crystal & case & method & remark & log10 of the uptake rate ratio of Cu(111) to HfO2 at 150 °C & log10 of the uptake rate ratio of Cu(111) to HfO2 at 250 °C \\
\hline
clean Cu(111) vs. amorphous HfO2 with 6.7 OH/nm² & initial uptake of tetrakis(tert-butoxo)hafnium after the inhibitor 3-hexyne (100 Pa; a layer with a one-molecule gap in each cell wherever it stays), precursor pressure of 10 Pa & transition-state theory on rev-vdW-DF2//r2SCAN+rVV10 (no better than guessing on published processes) & this method missed its lab check on sticking probabilities; first steps on ideal surfaces, not a film's selectivity; one patch of a glass that a learned potential made; this approach missed its lab check on selectivity; uptake on Cu(111) is rough & -5.1 & -18.1 \\